AuNb$_2$V (space group P4/mmm) / rSCAN / density of states within about 0.2 eV of the Fermi level: 0.859 states/eV per atom / mean Fermi velocity: 3.934 10⁵ m/s